DFT results

r2SCAN meta-GGA gives LiMg4Os2H13 (P63/mmc) an effective mass of conduction electrons within the a–b plane of 0.90 m_e and a m_e* along c of 1.0 m_e.

r2SCAN meta-GGA gives KNa2CuF8 (P-1) an effective electron mass along a direction 8° from [010] of 8.4 m_e and an electron m* at 6° relative to [10−1] of 18 m_e.

r2SCAN+rVV10 gives C₂₄H₂₆N₂O₁₈ (P-1) an electron effective mass at 4° from the a axis of 3.1 m_e and a m_e* along c of 8.3 m_e.

r2SCAN+rVV10 predicts that LiNpSn₂Cl₈ (P-1) has an electron m* at 11° relative to [110] of 25 m_e.

r2SCAN+rVV10 predicts that C₁₂H₃₀Cl₃CoN₆ (R-3) has an effective mass of conduction electrons within the a–b plane of 28 m_e and a m_e* along c of 38 m_e.

r2SCAN meta-GGA predicts that Rb₃Pu(PO₄)₂ (C2/m) has an effective mass of electrons along the crystallographic b axis of 7.2 m_e.

r2SCAN meta-GGA gives Sc₃BSe₆ (Cmc2₁) an electron effective mass m_e* along the a direction of 0.42 m_e, an effective mass of electrons along the crystallographic b axis of 1.9 m_e and a m_e* along c of 3.4 m_e.

r2SCAN+rVV10 gives Cs₂(OH)At (P2₁/m) an electron effective mass at 9° from the a axis of 0.32 m_e, an effective mass of electrons along the crystallographic b axis of 0.34 m_e and a m_e* at 9° from the ab-plane normal of 0.35 m_e.